DFT results

compound, system, method, remark, result
baddeleyite (zirconia), "nearest-neighbor Nb_Zr–La_Zr pair, charge -1, spin 1/2, about C1 symmetry, nucleus: O with 3 Zr at 2.08 to 2.35 Å, 1 Nb at 2.25 Å and 1 O at 2.39 Å, 2.25 Å from the atom with the most spin", HSE, "the sign means little, as η is near 1", quadrupolar coupling constant χ of oxygen-17 -1.28 MHz; EFG asymmetry (Vxx − Vyy)/Vzz 0.98
hexagonal lanthanum oxide, "point defect Cr_La, charge +1, spin 1, about C3v symmetry, nucleus: O with 1 Cr at 1.77 Å and 3 La at 2.62 to 2.69 Å, 1.77 Å from the atom with the most spin, mean of 3 alike", r2SCAN on HSE06 geometries, -, quadrupolar coupling constant χ of oxygen-17 -2.34 MHz; Voronoi atomic spin population ρ 0.021 electrons
zircon-type ZrSiO4, "nearest-neighbor H_i–Al_Si pair, charge -1, spin 1/2, about C1 symmetry, nucleus: O with 1 H at 0.98 Å, 1 Al at 1.78 Å and 2 Zr at 2.25 to 2.35 Å, 2.25 Å from the atom with the most spin", r2SCAN on HSE06 geometries, this charge is never the stable one, quadrupolar coupling constant χ of oxygen-17 -6.36 MHz; Voronoi atomic spin population ρ 0.025 electrons
monoclinic gallium oxide, "point defect Re_Ga, charge +1, spin 3/2, on the Ga site with 6 O at a mean 2.00 Å, about Cs symmetry, nucleus: O with 2 Ga at 1.85 Å and 1 Re at 2.00 Å, 2.0 Å from the atom with the most spin", r2SCAN on HSE06 geometries, -, quadrupolar coupling constant χ of oxygen-17 6.16 MHz; Voronoi atomic spin population ρ 0.123 electrons